Zr4ZnIn in C2/m was studied in HSE06 (remark: doubtful: it includes the strain energy of another functional's geometry), where its E_form equals -0.21 eV/atom.
Ni5AlSeS in Cmcm was studied in SevenNet-l3i5 (machine-learned potential) (remark: doubtful: it includes the strain energy of another functional's geometry), where its E_form equals -0.43 eV/atom.
Experiment gives CuCl2 (C2/m) a formation enthalpy of -220.1 kJ/mol (298 K). tolbachite (CuCl2) in C2/m was studied in LDA (remark: doubtful: it includes the strain energy of another functional's geometry), where its E_form equals -0.62 eV/atom.
Within r2SCAN, Hf4O5 in I4/m is found to have an E_form of -2.80 eV/atom.
Mg3Si2 in P43212 was studied in PBEsol, where its E_form equals -0.05 eV/atom.
Within r2SCAN+rVV10, Ni2InSn3 in P42/mcm is found to have an E_form of -0.20 eV/atom.
Within LDA, Ta3VSe10 in Pm (remark: doubtful: it includes the strain energy of another functional's geometry) is found to have an E_form of -0.29 eV/atom.
BaMg6Au4 in P-6m2 was studied in LDA (remark: doubtful: it includes the strain energy of another functional's geometry), where its E_form equals -0.57 eV/atom.
Ca3Ni4In4 in I-43m was studied in PBEsol, where its E_form equals -0.33 eV/atom.
Within HSE06, Rh4Ni2In2BC in I4/mmm is found to have an E_form of -0.39 eV/atom.
Ga3Al2PSb4 in R3m was studied in HSE06 (remark: doubtful: it includes the strain energy of another functional's geometry), where its E_form equals -0.26 eV/atom.
Within MACE-MPA-0 (machine-learned potential), β-TaNO is found to have an E_form of -2.05 eV/atom.
BeZnTe2 in Cm was studied in r2SCAN, where its E_form equals -0.50 eV/atom.
Within PBEsol, Ga6Al4P8SbAs in Pm is found to have an E_form of -0.40 eV/atom.
Within PBEsol, Fe5PtPdNi3 in Amm2 is found to have an E_form of -0.07 eV/atom.
Within WC, Cu4Zn2SnPbS8 in Pm is found to have an E_form of -0.47 eV/atom.